* ZrPd2Zn in P63/mmc: PET-OMAD-S (machine-learned potential) shear modulus (Hill average) 41.89 GPa, Young's modulus (Hill average) 114.5 GPa, elastic constant C11 206.7 GPa, elastic constant C12 120.0 GPa, elastic constant C13 98.78 GPa, elastic constant C33 240.6 GPa
* intermetallic Ta₂WFe in P4/mmm: MACE-MPA-0 (machine-learned potential) shear modulus (Hill average) 99.10 GPa, Young's modulus (Hill average) 266.1 GPa, elastic constant C11 464.1 GPa, elastic constant C12 188.1 GPa, elastic constant C13 194.8 GPa, elastic constant C33 454.1 GPa
* CaPb₂Se₃ (calcium lead selenide) in Immm: SevenNet-0 (machine-learned potential) shear modulus (Hill average) 21.85 GPa, Young's modulus (Hill average) 56.33 GPa, highest zone-centre vibration of the computed cell 158.8 cm⁻¹, Poisson's ratio (Hill average) 0.289, longitudinal speed of sound in a polycrystal 3.339 km/s, transverse speed of sound in a polycrystal 1.819 km/s
* intermetallic Mg₄Ru₂CuAg in P4/mmm, 1 + 1 superlattice: PET-OMAD-S (machine-learned potential) shear modulus (Hill average) 52.95 GPa, Young's modulus (Hill average) 135.7 GPa, elastic constant C11 168.1 GPa, elastic constant C12 54.11 GPa, elastic constant C13 86.97 GPa, elastic constant C33 137.3 GPa
* BiInAsP in P3m1, 3 + 3 superlattice: PET-OMAD-S (machine-learned potential) shear modulus (Hill average) 23.56 GPa, Young's modulus (Hill average) 63.46 GPa, Poisson's ratio (Hill average) 0.347, longitudinal speed of sound in a polycrystal 3.635 km/s, transverse speed of sound in a polycrystal 1.759 km/s, elastic Debye temperature 205.7 K
* HfMn₂AsP in P4/mmm, 1 + 1 superlattice: PET-OMat-S (machine-learned potential) shear modulus (Hill average) 70.71 GPa, Young's modulus (Hill average) 188.2 GPa, Poisson's ratio (Hill average) 0.331, longitudinal speed of sound in a polycrystal 5.480 km/s, transverse speed of sound in a polycrystal 2.757 km/s, elastic Debye temperature 381.2 K
* IrRhGe₂ (iridium rhodium germanide) in Pmc2₁, 1 + 1 superlattice: PET-MAD-S 1.6 (machine-learned potential) shear modulus (Hill average) 71.12 GPa, Young's modulus (Hill average) 184.4 GPa, highest zone-centre vibration of the computed cell 261.5 cm⁻¹, Poisson's ratio (Hill average) 0.296, longitudinal speed of sound in a polycrystal 4.566 km/s, transverse speed of sound in a polycrystal 2.456 km/s
* LaCoIn2Bi in P4/mmm: PET-OMat-S (machine-learned potential) shear modulus (Hill average) 23.07 GPa, Young's modulus (Hill average) 60.97 GPa, elastic constant C11 137.1 GPa, elastic constant C12 19.90 GPa, elastic constant C13 28.91 GPa, elastic constant C33 88.94 GPa
* AgGaSeS in Pmm2, 1 + 1 superlattice: HSE shear modulus (Hill average) 21.59 GPa, Young's modulus (Hill average) 57.83 GPa, Poisson's ratio (Hill average) 0.340, longitudinal speed of sound in a polycrystal 4.159 km/s, transverse speed of sound in a polycrystal 2.050 km/s, elastic Debye temperature 239.8 K
* YLuBi₂O₈ (yttrium lutetium bismuth oxide) in P-1, 2 + 2 superlattice: SevenNet-l3i5 (machine-learned potential) shear modulus (Hill average) 50.44 GPa, Young's modulus (Hill average) 132.1 GPa, Poisson's ratio (Hill average) 0.309, longitudinal speed of sound in a polycrystal 4.663 km/s, transverse speed of sound in a polycrystal 2.451 km/s, elastic Debye temperature 344.0 K
* U₂BiSbTe₂ in P2₁/m, 2 + 2 superlattice: MACE-MPA-0 (machine-learned potential) shear modulus (Hill average) 32.37 GPa, Young's modulus (Hill average) 82.18 GPa, Poisson's ratio (Hill average) 0.270, longitudinal speed of sound in a polycrystal 3.182 km/s, transverse speed of sound in a polycrystal 1.787 km/s, elastic Debye temperature 192.7 K
* Hg3ZnSe2Te2 in P3m1: Stillinger-Weber (force field) shear modulus (Hill average) 18.04 GPa, Young's modulus (Hill average) 48.25 GPa, elastic constant C11 72.88 GPa, elastic constant C12 37.94 GPa, elastic constant C13 35.68 GPa, elastic constant C33 81.57 GPa
* Li₄ReWS₆ (lithium rhenium tungsten sulfide) in R-3, 1 + 1 superlattice: PET-OMat-S (machine-learned potential) shear modulus (Hill average) 58.13 GPa, Young's modulus (Hill average) 141.7 GPa, highest zone-centre vibration of the computed cell 446.1 cm⁻¹, Poisson's ratio (Hill average) 0.218, longitudinal speed of sound in a polycrystal 5.465 km/s, transverse speed of sound in a polycrystal 3.281 km/s
* intermetallic VMnCr in Cmme, 2 + 2 superlattice: PET-OMat-S (machine-learned potential) shear modulus (Hill average) 102.8 GPa, Young's modulus (Hill average) 263.9 GPa, Poisson's ratio (Hill average) 0.284, longitudinal speed of sound in a polycrystal 6.781 km/s, transverse speed of sound in a polycrystal 3.724 km/s, elastic Debye temperature 543.0 K
* SrLiCuO₂ (strontium lithium copper oxide) in Imma, 1 + 1 superlattice: rigid-ion Morse (force field) (remark: doubtful: it relaxed to a cell whose proportions differ from the given one's by over 8%) shear modulus (Hill average) 27.70 GPa, Young's modulus (Hill average) 72.39 GPa, highest zone-centre vibration of the computed cell 965.4 cm⁻¹, Poisson's ratio (Hill average) 0.307, longitudinal speed of sound in a polycrystal 4.655 km/s, transverse speed of sound in a polycrystal 2.458 km/s
* intermetallic LaScPd₂Ga₂ in P-3m1: PET-OMAD-S (machine-learned potential) shear modulus (Hill average) 18.96 GPa, Young's modulus (Hill average) 53.14 GPa, elastic constant C11 160.5 GPa, elastic constant C12 96.05 GPa, elastic constant C13 61.53 GPa, elastic constant C33 95.83 GPa
* Sr2Sb2O4BrCl in P-1, 2 + 2 superlattice: MACE-MPA-0 (machine-learned potential) shear modulus (Hill average) 18.82 GPa, Young's modulus (Hill average) 47.86 GPa, Poisson's ratio (Hill average) 0.271, longitudinal speed of sound in a polycrystal 3.673 km/s, transverse speed of sound in a polycrystal 2.058 km/s, elastic Debye temperature 242.1 K
* LaCoCuSi₂ (lanthanum cobalt copper silicide) in P4/nmm: PET-OMat-S (machine-learned potential) shear modulus (Hill average) 49.59 GPa, Young's modulus (Hill average) 129.6 GPa, elastic constant C11 177.1 GPa, elastic constant C12 63.67 GPa, elastic constant C13 87.63 GPa, elastic constant C33 173.0 GPa
* intermetallic MgYAu₂Zn₂ in P-3m1: SevenNet-l3i5 (machine-learned potential) shear modulus (Hill average) 17.40 GPa, Young's modulus (Hill average) 48.74 GPa, elastic constant C11 138.1 GPa, elastic constant C12 101.6 GPa, elastic constant C13 53.95 GPa, elastic constant C33 87.97 GPa
* intermetallic Zr₄IrCu in P4/mmm: MACE-MPA-0 (machine-learned potential) shear modulus (Hill average) 51.06 GPa, Young's modulus (Hill average) 137.2 GPa, elastic constant C11 206.6 GPa, elastic constant C12 113.5 GPa, elastic constant C13 123.8 GPa, elastic constant C33 182.6 GPa
* YLuH₂ClI₃ in P3m1, 1 + 1 superlattice: MACE-MPA-0+D3(BJ) (machine-learned potential) shear modulus (Hill average) 20.10 GPa, Young's modulus (Hill average) 49.21 GPa, elastic constant C11 104.3 GPa, elastic constant C12 29.40 GPa, elastic constant C13 6.44 GPa, elastic constant C33 30.31 GPa
* intermetallic Ti₆HfAl in P-6m2, 1 + 1 superlattice: PET-OMAD-S (machine-learned potential) shear modulus (Hill average) 43.51 GPa, Young's modulus (Hill average) 114.9 GPa, highest zone-centre vibration of the computed cell 277.2 cm⁻¹, Poisson's ratio (Hill average) 0.320, longitudinal speed of sound in a polycrystal 5.243 km/s, transverse speed of sound in a polycrystal 2.697 km/s
* RuBC in P2₁/m, 2 + 2 superlattice: MACE-MPA-0 (machine-learned potential) shear modulus (Hill average) 104.7 GPa, Young's modulus (Hill average) 270.7 GPa, Poisson's ratio (Hill average) 0.293, longitudinal speed of sound in a polycrystal 6.740 km/s, transverse speed of sound in a polycrystal 3.645 km/s, elastic Debye temperature 588.7 K
* Zr6CdIn in Pm-3, 1 + 1 superlattice: PET-OMAD-S (machine-learned potential) shear modulus (Hill average) 38.45 GPa, Young's modulus (Hill average) 101.8 GPa, highest zone-centre vibration of the computed cell 202.8 cm⁻¹, Poisson's ratio (Hill average) 0.324, longitudinal speed of sound in a polycrystal 4.441 km/s, transverse speed of sound in a polycrystal 2.265 km/s
* Cu₂SiGeAs₂Te₂ in R3m, 1 + 1 superlattice: PET-OMat-S (machine-learned potential) shear modulus (Hill average) 17.62 GPa, Young's modulus (Hill average) 47.97 GPa, elastic constant C11 79.45 GPa, elastic constant C12 54.53 GPa, elastic constant C13 37.67 GPa, elastic constant C33 100.0 GPa
* LaYC₄ (lanthanum yttrium carbide) in P4/mmm, 1 + 1 superlattice: PET-OMat-S (machine-learned potential) shear modulus (Hill average) 30.43 GPa, Young's modulus (Hill average) 82.82 GPa, Poisson's ratio (Hill average) 0.361
* LaZrP₂ (lanthanum zirconium phosphide) in R-3m: PET-OMat-S (machine-learned potential) shear modulus (Hill average) 56.29 GPa, Young's modulus (Hill average) 141.5 GPa, elastic constant C11 162.7 GPa, elastic constant C12 51.16 GPa, elastic constant C13 72.02 GPa, elastic constant C33 157.4 GPa
* SrCaAg2As2 in P-3m1: r²SCAN shear modulus (Hill average) 33.81 GPa, Young's modulus (Hill average) 84.92 GPa, elastic constant C11 135.7 GPa, elastic constant C12 56.30 GPa, elastic constant C13 26.18 GPa, elastic constant C33 71.65 GPa
* ScGaGeTe in P2/m, 1 + 1 superlattice: PET-OMat-S (machine-learned potential) shear modulus (Hill average) 18.10 GPa, Young's modulus (Hill average) 48.72 GPa, Poisson's ratio (Hill average) 0.346, longitudinal speed of sound in a polycrystal 3.731 km/s, transverse speed of sound in a polycrystal 1.811 km/s, elastic Debye temperature 210.9 K
* AgAu in Pmma, 1 + 1 superlattice: HSE shear modulus (Hill average) 33.18 GPa, Young's modulus (Hill average) 90.81 GPa, Poisson's ratio (Hill average) 0.368, longitudinal speed of sound in a polycrystal 3.327 km/s, transverse speed of sound in a polycrystal 1.518 km/s, elastic Debye temperature 195.9 K
* intermetallic MgCdY₆Al₄ in P4/mmm, 1 + 1 superlattice: PET-OMat-S (machine-learned potential) shear modulus (Hill average) 29.73 GPa, Young's modulus (Hill average) 75.96 GPa, elastic constant C11 72.98 GPa, elastic constant C12 49.15 GPa, elastic constant C13 49.82 GPa, elastic constant C33 68.63 GPa
* intermetallic Ir₄CoPtNi₂ in P-4m2, 1 + 1 superlattice: PET-OMat-S (machine-learned potential) shear modulus (Hill average) 127.7 GPa, Young's modulus (Hill average) 329.5 GPa, Poisson's ratio (Hill average) 0.291, longitudinal speed of sound in a polycrystal 4.934 km/s, transverse speed of sound in a polycrystal 2.680 km/s, elastic Debye temperature 375.6 K